{"compound": "Mg2MoN2F", "space_group": "P-6m2, hexagonal", "method": "rSCAN", "density of states within about 0.2 eV of the Fermi level [states/eV per atom]": 0.324}
{"compound": "InGaPAs", "space_group": "P3m1", "system": "+1% biaxial strain in the (11-20) plane", "method": "PET-OMat-S+D3(BJ) (machine-learned potential)", "remark": "without LO-TO splitting", "highest zone-center phonon [cm⁻¹]": 331}
{"compound": "Mo2CSi", "space_group": "R-3m, rhombohedral", "method": "PET-MAD-S 1.6 (machine-learned potential)", "formation energy [eV per atom]": -0.09}
{"compound": "Co2ZrSi2", "space_group": "I4/mmm, tetragonal", "system": "+2% equibiaxial strain in (001), other strain components zero", "method": "DFT (PBEsol)", "density of states within about 0.2 eV of the Fermi level [states/eV per atom]": 0.596, "energy relative to the unstrained cell [meV/atom]": 14.20, "mean in-plane stress, positive in tension [GPa]": 8.230}
{"compound": "CdI2-type hafnium disulfide", "system": "(0001)-plane biaxial strain: -2%", "method": "DFT (LDA)", "energy relative to the unstrained cell [meV/atom]": 9.875, "mean in-plane stress, positive in tension [GPa]": -3.991}
{"compound": "zinc-blende CuCl", "space_group": "F-43m", "method": "GW (G0W0@PBEsol)", "calculated smallest direct gap [eV]": 1.403, "experiment": "band gap 3.4 eV (0 K)"}
{"compound": "MoN (molybdenum mononitride)", "space_group": "P63/mmc, hexagonal", "system": "constrained to the NbN lattice", "method": "DFT (PBE)", "density of states within about 0.2 eV of the Fermi level [states/eV per atom]": 0.912, "mean Fermi velocity [10⁵ m/s]": 3.338}
{"compound": "ordered TiSi0.5Ge0.5", "space_group": "C2/m, monoclinic", "method": "PET-MAD-S 1.6 (machine-learned potential)", "lowest optical phonon at the zone centre (negative if imaginary) [cm⁻¹]": 61.48}
{"compound": "FePtNi", "space_group": "P3m1, trigonal", "method": "EAM (force field)", "bulk modulus [GPa]": 170}
{"compound": "LuSi2NbO8", "space_group": "I-4m2, tetragonal", "system": "(001)-plane biaxial strain: -1.5%", "method": "SevenNet-l3i5+D3(BJ) (machine-learned potential)", "energy relative to the unstrained cell [meV/atom]": 6.351, "mean in-plane stress, positive in tension [GPa]": -6.365}
{"compound": "Al2PCl", "space_group": "P3m1", "method": "rev-vdW-DF2", "formation energy [eV per atom]": -0.36}
{"compound": "MnAg3", "space_group": "Pmm2", "method": "DFT (PBE)", "density of states within about 0.2 eV of the Fermi level [states/eV per atom]": 0.512, "spin polarisation near the Fermi level [%]": -40.08, "largest spin moment on one atom [μB]": 3.882}
{"compound": "ordered PbSe0.875Te0.125", "space_group": "C2/m, monoclinic", "method": "DFT (r2SCAN)", "shortest distance from Te to its first shell of neighbours [Å]": 3.195, "longest distance from Te to its first shell of neighbours [Å]": 3.200}
{"compound": "hexagonal-diamond Ge", "space_group": "P63/mmc", "system": "+2.4% biaxial strain in the (0001) plane", "method": "PET-MAD-S 1.6 (machine-learned potential)", "energy relative to the unstrained cell [meV/atom]": 11.23, "mean in-plane stress, positive in tension [GPa]": 3.113}
{"compound": "HgZn2SeTe2", "space_group": "P3m1, trigonal", "method": "PET-OMAD-S (machine-learned potential)", "volume [Å³ per atom]": 28.2}
{"compound": "HfCo3Al2", "space_group": "P6/mmm, hexagonal", "method": "revPBE", "volume [Å³ per atom]": 13.9}